Calculated properties

Cd3Al [P4/mmm], on the lattice of Ga3Al / PBE / density of states within about 0.2 eV of the Fermi energy: 0.364 states/eV per atom
Sc4Al3N7 [R-3m, No. 166], -1% (0001) biaxial strain / r2SCAN / cell parameter a: 3.027 Å / c-axis length: 52.48 Å / ρ: 4.292 g/cm3 / ⟨dNN⟩: 2.131 Å / minimum first-shell coordination distance d_min of Al: 2.077 Å / distance from aluminum to the furthest atom in its first coordination sphere: 2.097 Å
hafnium(IV) chloride [P2/c, No. 13] / LDA / calculated minimum direct band gap: 3.745 eV
yttrium monosulphide [Fm-3m, No. 225], constrained to the ScS lattice / SCAN / density of states within about 0.2 eV of the Fermi energy: 0.357 states/eV per atom / average electron speed at the Fermi level: 10.65 10⁵ m/s
MoSiC2 [P3m1] / PET-OMAD-S (machine-learned potential) / volume per atom: 11.4 Å^3/atom
In2NBr [R3m, No. 160] / PET-OMAD-S+D3(BJ) (machine-learned potential) / volume per atom: 22.1 Å^3/atom
Au3In2 [C2/m, No. 12], constrained to the Au3Cd2 lattice / r2SCAN+rVV10 / density of states within about 0.2 eV of the Fermi energy: 0.356 states/eV per atom
CdPbTe2 [P3m1, No. 156] / PBEsol / electron effective mass m*: 0.31 m0
TaNb2CN2 [C2/m, No. 12], at p = 12 GPa / r2SCAN / density of states within about 0.4 eV of the Fermi energy: 0.394 states/eV per atom
Ba3GeS4 [Pm-3m, No. 221] / PBEsol / volume per atom: 29.5 Å^3/atom
KRbCd2O3 [R-3m, No. 166] / MACE-MPA-0 (machine-learned potential) (remark: without LO-TO splitting) / highest-frequency Γ mode without LO–TO splitting: 644 cm-1
MgNiH2 [P4/mmm, No. 123], +1% (001) biaxial strain / PBE / density of states within about 0.2 eV of the Fermi energy: 0.178 states/eV per atom / average electron speed at the Fermi level: 7.609 10⁵ m/s / average in-plane stress (σxx + σyy)/2 (tensile > 0): 2.224 GPa